With hybrid DFT (HSE06), we obtain for N_O-N_O in monoclinic hafnium oxide (charge +3, spin 1/2, on the O site with 3 Hf at a mean 2.08 Å and the O site with 3 Hf at a mean 2.08 Å, about C1 symmetry, nucleus: O with 4 Hf at 2.09 to 2.35 Å, 2.71 Å from the atom with the most spin) an isotropic ¹⁷O HFCC of -3.99 MHz, an axial component of the ¹⁷O hyperfine tensor, (A∥ − A_iso)/2 of -1.55 MHz, a ¹⁷O NQCC of 0.68 MHz, a quadrupolar asymmetry parameter ηQ of 0.82, an atomic spin population (Voronoi partitioning) of 0.009 electrons and a local p-channel spin population (PAW-sphere projection) of 0.006 electrons.
Calculations on the reaction SiCl3F* → SiCl2F* + Cl* on Co/Si-terminated CoSi(100) with RPBE//rev-vdW-DF2 (remark: DFT didn't follow the whole path; the reactant is unbound in this method, so this means little) yield an energy barrier for the surface reaction from the adsorbed initial state of 0.56 eV.
With harmonic transition-state theory on r²SCAN+rVV10//rev-vdW-DF2, we obtain for dissociation of adsorbed cyclo[CH(CH₃)CH₂CH₂CH₂CH₂] into cyclo[C(CH₃)CH₂CH₂CH₂CH₂]* and H* on Al/Sc-terminated Al₃Sc(111) (remark: the same calculation in rev-vdW-DF2 missed its lab check on barriers) a decadic logarithm of the forward rate coefficient in s⁻¹ at 200 °C of 1.0, a decadic logarithm of the forward rate coefficient in s⁻¹ at 300 °C of 2.9, a decadic logarithm of the forward rate coefficient in s⁻¹ at 400 °C of 4.2, a 300 °C reverse rate constant per site at unit coverages, log10(k/s⁻¹) of 6.2 and a log10 of the reactive sticking probability at 300 °C of -9.0.
Calculations on the gas-phase reaction InH2(iPr) → InH2 + iPr with PBE0-D3(BJ) (remark: not checked against measurements) yield an enthalpy of bond dissociation at 298 K of 213.4 kJ mol⁻¹ and an entropy of reaction, ΔS_rxn (T = 298 K, P = 1 bar) of 164 J/(mol K).
Calculations on a surface Ni atom (bonded to 4 Si, and to Cl of the adsorbate; 0.2 Å above the adsorbate-free surface's top heavy atom) beside intact adsorbed SnCl4 on clean NiSi(010) surface (indexed in Pnma with b as the shortest axis) (surface coverage 0.89 nm⁻²) with r²SCAN on r²SCAN+rVV10 geometries (remark: the thin slab distorts; the surface is metastable, as it has a lower form; partly dissociated, with a bond stretched by over 18%; at best metastable, as a reacted form is lower) yield a Bader atomic charge q(Ni) in the electronic ground state of -0.33 e and an atoms-in-molecules (AIM) charge on Ni with the core vacancy present and its charge counted of 0.04 e.
Calculations on a freestanding NW (wire axis ∥ [100], D = 1.01 nm) of tungsten in #229 (16 atoms in one repeat length) with PBEsol on rescaled r²SCAN geometries (remark: this method missed its lab check on elements' work functions) yield a work function Φ of 4.22 eV.
With DFT (r2SCAN), we obtain for an O atom (bonded to 2 In and 2 Zn; 3.20 Å from the defect) at an O vacancy (charge +2; the missing O was bonded to 2 Ga and 1 Zn; nearest metals Zn at 2.1 Å, Ga at 2.3 Å, Ga at 2.8 Å, Zn at 3.1 Å and In at 3.1 Å) in amorphous phase of In-Ga-Zn-O with 2:1:2 cation stoichiometry (remark: such values missed their lab check; a learned potential made the glass) a ¹⁷O quadrupolar coupling constant C_Q of -3.14 MHz and a ηQ of 0.28.
With LAK ΔSCF on r²SCAN geometries, we obtain for an O atom (bonded to 1 Si at 1.66 Å and 2 Hf at 2.09 to 2.17 Å; bonded to the added Si; 3.9 Å into the amorphous HfO2 from the electrode's outer plane) at Si on Hf's site (3.1 Å into the amorphous HfO2 from the electrode's outer plane) in a stack of amorphous HfO₂ layer between (001)-oriented TiN electrodes with an additional 5.2 oxygen atoms per square nanometre (remark: atoms' shifts narrowly missed their lab check; one small model of the interface; the stack has a lower, rebuilt form) a ΔEB(O 1s) relative to the same atom in the defect-free system of 0.80 eV.